Calculated properties

At the HSE06-D3(BJ)//r2SCAN+rVV10 level, the reaction Sn* + 4 F* + 3 Al(CH3)3(g) → Sn vacancy + SnF(CH3)3(g) + 3 AlF(CH3)2(g) at a top Sn atom (originally bonded to 5 O and 1 F) on SnO$_2$(110) (rutile, fluorinated, F coverage 9.3 nm⁻²) (1.29 nm² supercell) (remark: r2SCAN+rVV10 missed its lab check on which materials etch; sensitive to the slab's thickness) shows an overall reaction energy per atom removed of 1.30 eV.
At the DFT (r2SCAN) level, CSi [P6$_3$mc, No. 186] (wurtzite phase, under pure shear stress on the (0001) plane in the [2$\bar{1}$$\bar{1}$0] direction) shows a strain normal to the plane (at 21% shear strain) of 0.4 %, a strain normal to the plane (at 24.5% shear strain) of 0.5 %, a strain normal to the plane (at 28% shear strain) of 0.5 %, a strain normal to the plane (at 31.5% shear strain) of 0.5 %, a strain normal to the plane (at 35% shear strain) of 0.5 % and a strain normal to the plane (at 38.5% shear strain) of 0.3 %.
According to one-shot HSE06 on r2SCAN+rVV10 orbitals and geometries, a free-standing fluorite (Fm-3m) CeO$_2$(111) slab with 5 cation layers (-2% in-plane biaxial strain, unpassivated) (remark: not checked against measurements; the k-mesh can miss a band edge) has an ionisation energy (mean of both faces) of 7.39 eV.
According to r2SCAN on HSE06 geometries, a nearest-neighbor Si$_{Zr}$–Ta$_{Zr}$ pair in baddeleyite (O$_2$Zr) (charge 0, spin 1/2, about C1 symmetry, nucleus: O with 1 Si at 1.67 Å and 2 Zr at 2.12 to 2.20 Å, 1.67 Å from the atom with the most spin) (remark: this charge is never the stable one; in a test radical the isotropic part was over 25% off the all-electron value) has an isotropic ¹⁷O hyperfine coupling a of -49.0 MHz and an axial ¹⁷O hyperfine coupling b (A∥ = a + 2b) of -9.03 MHz.
At the HSE06 on r2SCAN+rVV10 geometries level, antipolar orthorhombic (Pbca) ZrO2 with Al on 12.5% of the cation sites and compensating vacancies on 3.12% of the O sites (clamped to the polar phase's (111) plane at 0% biaxial strain, in its own lowest orientation, one quasi-random Zr28Al4O62 cell) (remark: not checked against measurements) shows a calculated band gap (counting any defect levels) of 5.06 eV.
According to r2SCAN + harmonic transition-state theory, the oxygen vacancy near the interface between amorphous Al$_2$O$_3$ and ZnO(11$\bar{2}$0) (2.3 Å into the ZnO from interface 1, total charge +2, reaction: H in the O vacancy + H on a nearby anion → the vacancy + H2) (remark: one path at one site in one model; the H2 is bound to the site; only H's modes are counted, with one too many at the saddle; no tunnelling; not checked against measurements) has a kinetic isotope effect on the forward rate, hydrogen over deuterium (at 125 °C) of 1.7 and a kinetic isotope effect on the forward rate, hydrogen over deuterium (at 400 °C) of 1.3.
At the DFT (r2SCAN) level, an ordered alloy with rhenium at a site fraction x = 1/16 on the molybdenum sublattice of Mo [Im$\bar{3}$m, No. 229] (neutral Mo$_{15}$Re supercell, space group Pm-3m, uniaxial tension along [100], transverse stresses relaxed) shows a transverse strain (along [010], at 13.8% tensile strain) of -3.8 % and a transverse strain (along [010], at 15% tensile strain) of -4.4 %.
At the DFT (r2SCAN) level, the In$_{O}$ defect in IrO$_2$ [P4$_2$/mnm, No. 136] (Δμ$_i$ ≤ 0 and vacancy E$_f$ ≥ 0 as the only bounds on the rich limits, no limits from other compounds) (remark: not checked against measurements) shows a solution energy (Ir-rich, In from bulk In) of 4.44 eV and a solution energy (O-rich, In from bulk In) of 5.87 eV.
According to DFT (r2SCAN), an O atom (bonded to 4 In; 2.73 Å from the defect) at an O vacancy holding two H (charge 0; as two H on metals; the missing O was bonded to 4 In; nearest metals In at 2.0 Å, In at 2.2 Å, In at 2.3 Å, In at 2.4 Å and In at 3.3 Å) in non-crystalline In$_2$O$_3$ (remark: such values missed their lab check; a learned potential made the glass) has a quadrupole coupling C_Q of ¹⁷O of 1.33 MHz and a field-gradient asymmetry η of 0.66.
According to harmonic transition-state theory on RPBE//rev-vdW-DF2, the reaction H2* → 2 H* on Al-terminated RuAl(100) precovered with 5.6 Cl per nm² (1.07 nm² cell) (remark: the search may have missed a lower arrangement of the layer) has a log10 of the forward rate constant in s⁻¹ (200 °C) of 1.7, a log10 of the forward rate constant in s⁻¹ (300 °C) of 3.5, a log10 of the forward rate constant in s⁻¹ (400 °C) of 4.8, a log10 of the backward rate constant in s⁻¹ (300 °C, per site at unit coverages) of 0.2 and a log10 of the reaction probability per collision from the gas (300 °C, if the layer doesn't block it) of -11.5.
At the RPBE//rev-vdW-DF2 level, Ru(EtCp)2 adsorbed on Ru(0001) precovered with 7.5 CO per nm² (supercell area of 1.59 nm²) (remark: the same calculation in rev-vdW-DF2 missed its lab check on clean surfaces) shows an adsorption energy (negative if bound) of 1.56 eV and a change in adsorption energy from the clean surface (positive if weaker) of 0.98 eV.
According to HSE06 on r2SCAN+rVV10 geometries, a 5-layer stack of InSe in AbbA BccB CaaC BccB AbbA stacking (registry given bottom first, anions in caps) (remark: not checked against measurements) has a valence band maximum relative to the vacuum above (at 0.09 of the way from Γ to M) of -5.882 eV, a share of the valence band maximum on layer 1 from the bottom of 10 %, a share of the valence band maximum on layer 2 from the bottom of 25 %, a share of the valence band maximum on layer 3 from the bottom of 31 %, a share of the valence band maximum on layer 4 from the bottom of 25 % and a share of the valence band maximum on layer 5 from the bottom of 10 %.
At the PBEsol at r2SCAN's lattice level, a nearest-neighbor Sn$_{Ge}$–F$_{i}$ pair in zinc blende Si$_{0.5}$Ge$_{0.5}$ (an ordered alloy, charge -1, C3v symmetry, local vibrational mode: the 3rd highest of 3, 2-fold degenerate, in a phonon gap) (remark: its lab check passed, but had no case like this; may depend on the cell's size and k-points) shows a harmonic wavenumber of 248 cm-1.
According to DFT (r2SCAN), an O atom (neighbours Ga at 1.93 Å (which has 5 O), Zn at 2.08 Å (5 O), In at 2.18 Å (6 O), In at 2.34 Å (6 O)) in non-crystalline In–Ga–Zn oxide with [In]:[Ga]:[Zn] = 3:1:1 (non-defective cell, melt-quench realization 7) (remark: not checked against measurements; a learned potential made the glass) has an initial-state O 1s binding-energy shift (relative to its element's mean in the defect-free film) of -0.54 eV.
At the r2SCAN+rVV10 level, ZrCl4 adsorbed on bare amorphous HfO2 (coverage 0.84 per nm², intact) (remark: not checked against measurements; partly dissociated, with a bond stretched by over 18%; one small patch, and a learned potential made the glass; at best metastable, as a reacted form is lower in r2SCAN+rVV10) shows an adsorption energy (negative if bound) of -3.70 eV.
At the DFT (r2SCAN) level, N on O's site in cubic Y2O3 [Ia-3] (charge +4, C1 symmetry, local vibrational mode: the 3rd highest of 3, mostly of atoms other than the defect's N) (remark: its lab check passed, but had no case like this) shows an isotope shift of the harmonic wavenumber (¹⁵N in place of ¹⁴N at the defect's N) of -1.5 cm-1.
According to ωB97X-D3(BJ), the gas-phase reaction Hf(CH3O)(MeCp)2(CH3) + Si(O)(OSiH3)2 → Hf(OSi(CH3)(OSiH3)2)(CH3O)(MeCp)2 (second reactant: a molecular model of a silanone, which is an Si=O; surface modeled: silica) has a Hf-C distance (broken bond, in the product) of 4.74 Å, a Hf-C Mayer bond order (broken bond, in the product) of 0.00, a Hf-O distance (new bond in the product) of 2.00 Å, a Hf-O Mayer bond order (new bond in the product) of 0.85, a Si-C distance (new bond in the product) of 1.85 Å and a Si-C Mayer bond order (new bond in the product) of 1.23.
According to r2SCAN+rVV10//rev-vdW-DF2, the reaction Mo(N(CH3)2)3(NH3)* → Mo(HN(CH3)2)(N(CH3)2)2(NH2)* on Mo/N-terminated β-Mo2N(001) (remark: the same calculation in rev-vdW-DF2 missed its lab check; only an estimate, as no saddle converged; further bonds break past the saddle) has an activation barrier from the adsorbed reactant of 1.08 eV.
According to r2SCAN with HSE06 band edges, the Pd$_{Al}$ defect in ordered In$_{0.5}$Al$_{0.5}$P [P$\bar{4}$m2, No. 115] (remark: less sure for a partly filled d or f shell) has a transition level above valence band (+1/0) of 0.42 eV, a transition level below conduction band (+1/0) of 1.85 eV, a transition level above valence band (0/-1) of 0.90 eV, a transition level below conduction band (0/-1) of 1.37 eV, a transition level above valence band (-1/-2) of 1.65 eV and a transition level below conduction band (-1/-2) of 0.61 eV.
At the optB88-vdW on rev-vdW-DF2 geometries level, an ordered monolayer of the carboxylic acid C11H5F17O2 (R-COOH → RCOO* + ½ H2, R = 1H,1H,2H,2H-perfluorodecyl) on unmodified cobalt (0001) (2-molecule cell, 3.81 molecules/nm²) (remark: not checked against measurements) shows a reaction energy per molecule (from the uncoated surface and the gas, negative if favourable) of -2.26 eV.
At the hybrid DFT (HSE06) level, a nearest-neighbor Mg$_{Zn}$–v$_{O}$ pair in wurtzite OZn [P6$_3$mc, No. 186] (total magnetization (μB): 0 for q = +2, 1 for q = +1) (remark: one charge is never the lowest (negative U); the pair isn't bound at some charges; from an extrapolated curve; such barriers missed their lab check, and real ones can be far lower) shows a classical capture barrier from the configuration-coordinate curves (electron capture at charge +2) of 0.08 eV, a Marcus capture barrier (electron capture at charge +2) of 0.10 eV and a Marcus capture barrier (hole capture at charge +1) of 0.16 eV.
At the transition-state theory on rev-vdW-DF2 with r2SCAN+rVV10's prefactor level, a single Ge adatom on TiN(111) with 1 ML of O occupying the sites of the next N layer (remark: the same calculation in r2SCAN+rVV10 missed its lab check on barriers; an idealized termination) shows a rate per path of hopping in the easiest direction (25 °C) of 2.4e+08 s⁻¹, a rate per path of hopping in the easiest direction (100 °C) of 1.6e+09 s⁻¹, a rate per path of hopping in the easiest direction (250 °C) of 1.4e+10 s⁻¹ and a rate per path of hopping in the easiest direction (400 °C) of 4.8e+10 s⁻¹.
According to DFT (r2SCAN), a freestanding (100) thin film (t = 3.09 nm) of OsSi [Pm$\bar{3}$m, No. 221] (21 atomic planes, top and bottom surfaces terminated by silicon) (remark: magnetic here, unlike the bulk, perhaps spuriously) has a relaxed interlayer spacing (layers 1 and 2 from the top) of 1.483 Å, a relaxed interlayer spacing (layers 2 and 3 from the top) of 1.439 Å and a relaxed interlayer spacing (layers 3 and 4 from the top) of 1.502 Å.
According to DFT (r2SCAN), a freestanding (001) thin film (t = 2.93 nm) of AsTa [I4$_1$md, No. 109] (thickness: 20 atomic layers, surfaces: nonequivalent, top termination: Ta, temperature: 300 K, current direction: less conductive in-plane <100>) (remark: not checked against measurements; magnetic here, unlike the bulk, perhaps spuriously) has a ballistic conductance per width of 6.72 G₀/nm, a ballistic conductance per cross-sectional area of 0.178 ×10¹⁵ S/m², a ratio to the bulk's ballistic conductance per area of 4.35, a ratio to the bulk's conductivity (at the same constant relaxation time) of 3.03 and a share of the ballistic conductance in the majority spin channel of 44 %.
According to HISS, the Fe$_{Hf}$ defect in ordered Hf$_{0.5}$Zr$_{0.5}$O$_2$ [Pc, No. 7] (total magnetization (μB): 6 for q = 0, 5 for q = -1) (remark: the same atoms are lower as another defect; the spin is unsure) has a mass-weighted displacement ΔQ between the charge states (0/-1) of 3.18 amu^½ Å and a largest displacement of an atom between the charge states (0/-1) of 0.23 Å.
According to r2SCAN-D4/SMD//B3LYP-D4 with 12 explicit outer waters, the aqueous [VOF$_2$(H$_2$O)$_3$]/[VF$_2$(OH)$_2$(H$_2$O)$_2$]⁻ redox couple (remark: the method's mean absolute error on like measurements is 0.30 V) has a standard reduction potential vs SHE of -0.27 V.
According to HSE06 on r2SCAN+rVV10 geometries, vacancy-compensated Er-doped Hf$_{0.5}$Zr$_{0.5}$O$_2$ (monoclinic, P21/c) with 6.25% Er on cation sites and 1.56% vacancies on O sites (coherent with the (001) plane of the polar phase at 0% biaxial strain, in its own most stable orientation, one SQS supercell (Hf$_{15}$Zr$_{15}$Er$_2$O$_{63}$)) (remark: not checked against measurements; 4f levels left out) has a highest filled level relative to the polar Pca21 film's (aligned at the anions) of -0.06 eV and a lowest empty level relative to the polar Pca21 film's (aligned at the anions) of 0.31 eV.
At the harmonic transition-state theory on rev-vdW-DF2 level, the reaction HBr* → Br* + H* on Al-terminated D023-ZrAl$_3$(110) (remark: this method missed its lab check on barriers) shows a log10 of the forward rate constant in s⁻¹ (200 °C) of 12.3, a log10 of the forward rate constant in s⁻¹ (300 °C) of 12.3, a log10 of the forward rate constant in s⁻¹ (400 °C) of 12.3, a log10 of the backward rate constant in s⁻¹ (300 °C, per site at unit coverages) of -3.4 and a log10 of the reaction probability per collision from the gas (300 °C) of -0.1.
According to optB88-vdW//rev-vdW-DF2, the reaction Pt(CH3)3(Cp)* + O* → Pt(CH3)3* + cyclo[CH(O)CHCHCHCH]* on Pt(111) (remark: the same calculation in rev-vdW-DF2 missed its lab check; only an estimate, as no saddle converged) has an activation barrier from the separately adsorbed reactants of 0.54 eV.
At the PBEsol ΔSCF on HSE06 geometries level, an O atom (bonded to 2 Si at 1.62 to 1.70 Å and 1 Hf at 2.42 Å; 2.5 Å from the defect's centre; 0.9 Å into the amorphous SiO2 from the SiO2/HfO2 interface nearest the channel's upper face) at an O vacancy (charge 0; 1.6 Å into the amorphous SiO2 from the SiO2/HfO2 interface nearest the channel's upper face) in a stack of HfO$_2$ on Si(001) with an interfacial SiO$_2$ layer (remark: atoms' shifts narrowly missed their lab check; one small model of the interface) shows a core-level O 1s binding-energy shift (relative to the same atom without the defect) of 1.89 eV, an initial-state part of the O 1s shift (relative to the same atom without the defect) of 1.84 eV and a final-state (screening) part of the O 1s shift (relative to the same atom without the defect) of 0.05 eV.
At the DFT (r2SCAN) level, an O atom (bonded to 4 Zn at 1.91 to 2.24 Å) in amorphous In-Zn mixed oxide with a molar In-to-Zn ratio of 1:5 (non-defective cell, melt-quench realization 4) (remark: such values missed their lab check; a learned potential made the glass) shows a quadrupole coupling C_Q of ¹⁷O of 3.76 MHz and a field-gradient asymmetry η of 0.38.
According to TASK, a Ga vacancy near the interface of SiO2 on the polar faces of Al0.25Ga0.75N (3.2 Å into the Al0.25Ga0.75N from interface 1, the metal face, (0001), of Al0.25Ga0.75N against SiO2, at a site bonded to 4 N) (remark: one site in one model; a broken-symmetry spin state; the same calculation in HSE06 missed its lab check) has a transition level above valence band of Al0.25Ga0.75N (+1/0) of 0.31 eV.